{"compound": "δ-GaSe", "space_group": "P63mc", "system": "+1.5% biaxial strain in the (0001) plane", "method": "PBE+D3(BJ)", "mean electron mass [m_e]": 0.09, "experiment": "unstrained GaSe (phase not stated): electron mass = 0.5 m_e (in the basal plane)"}
{"compound": "AlGa7P8", "space_group": "P-4m2, tetragonal", "method": "GGA-PBEsol", "mean electron mass [m_e]": 0.32}